First-principles data

compound  symmetry  theory  ⟨dNN⟩ (Y site, 5-fold coordination) [Å]
Y2NiZnO6  C2/m  PBEsol  2.285